DFT results

low-density amorphous structure of InGaZnO₄ at 5.24 grams per cubic centimetre, In atom (bonded to 5 O at 2.08 to 2.16 Å), defect-free, melt-quenched sample 4
functional: LAK on r²SCAN geometries
remark: such values missed their lab check, which had only other elements; a learned potential made the glass
¹¹⁵In quadrupole coupling C_Q (eQV_zz/h): 115 MHz